Calculated properties

formula; system; functional; remark; two-body interaction energy at 2 Å separation [eV]
Fe–Co pair (neutral atoms, isolated); lowest electronic state found, relative to the separated-atom limit; scalar-relativistic ωB97M-V; not checked against measurements; 0.041